AgIrZn₄ in No. 12 by DFT (r2SCAN) → elastic tensor component C44 59.2 GPa, elastic tensor component C55 44.5 GPa, elastic tensor component C66 59.6 GPa, elastic tensor component C15 -22.4 GPa, elastic tensor component C25 -6.0 GPa, elastic tensor component C35 33.9 GPa
CuScZnZr in No. 216 by DFT (r2SCAN) → elastic tensor component C11 134 GPa, elastic tensor component C12 86.5 GPa, elastic tensor component C44 59.6 GPa
IrMg₄Pt₃ in No. 123 by DFT (r2SCAN) (remark: elastically unstable) → elastic tensor component C11 119 GPa, elastic tensor component C12 177 GPa, elastic tensor component C13 117 GPa, elastic tensor component C33 207 GPa, elastic tensor component C44 90.0 GPa, elastic tensor component C66 95.4 GPa
La₇PdPt₄ in No. 8 by DFT (r2SCAN) → elastic tensor component C46 0.0 GPa
NASICON-type O₁₂P₃RbSn₂ by DFT (r2SCAN) → elastic tensor component C15 1.5 GPa
As₂BaHfO₈ in No. 147 by DFT (r2SCAN) → elastic tensor component C15 -0.9 GPa
CoCuZr₂ in No. 38 by DFT (r2SCAN) (remark: elastically unstable) → elastic tensor component C11 189 GPa, elastic tensor component C12 103 GPa, elastic tensor component C13 101 GPa, elastic tensor component C22 173 GPa, elastic tensor component C23 92.4 GPa, elastic tensor component C33 205 GPa
Mn4FeC2 in C2 by DFT (r2SCAN) → elastic tensor component C46 -14.3 GPa
VCrAlC in P63mc by DFT (r2SCAN) → elastic tensor component C11 336 GPa, elastic tensor component C12 55.9 GPa, elastic tensor component C13 78.7 GPa, elastic tensor component C33 337 GPa, elastic tensor component C44 133 GPa
IrVO5 in C2/c by DFT (r2SCAN) → elastic tensor component C11 239 GPa, elastic tensor component C12 32.1 GPa, elastic tensor component C13 111 GPa, elastic tensor component C22 35.4 GPa, elastic tensor component C23 22.7 GPa, elastic tensor component C33 267 GPa
Co₃O₁₄P₄Pb in No. 14 by r2SCAN+U → elastic tensor component C44 46.3 GPa, elastic tensor component C55 50.6 GPa, elastic tensor component C66 49.8 GPa, elastic tensor component C15 -6.3 GPa, elastic tensor component C25 11.0 GPa, elastic tensor component C35 6.1 GPa
CuOSc₃ in No. 221 by DFT (r2SCAN) → elastic tensor component C11 214 GPa, elastic tensor component C12 59.9 GPa, elastic tensor component C44 72.5 GPa
Nb in P63/mmc by DFT (r2SCAN) → elastic tensor component C11 238 GPa, elastic tensor component C12 157 GPa, elastic tensor component C13 133 GPa, elastic tensor component C33 254 GPa, elastic tensor component C44 43.7 GPa
AsCeO₃ in No. 11 by r2SCAN+U → elastic tensor component C11 205 GPa, elastic tensor component C12 61.9 GPa, elastic tensor component C13 74.6 GPa, elastic tensor component C22 184 GPa, elastic tensor component C23 61.3 GPa, elastic tensor component C33 196 GPa
SnO(SO4) in C2/c by DFT (r2SCAN) → elastic tensor component C46 -0.9 GPa
Al₂B₂₈Sc in No. 1 by DFT (r2SCAN) → elastic tensor component C24 -40.4 GPa, elastic tensor component C25 -11.1 GPa, elastic tensor component C26 18.6 GPa, elastic tensor component C34 -21.3 GPa, elastic tensor component C35 24.5 GPa, elastic tensor component C36 2.6 GPa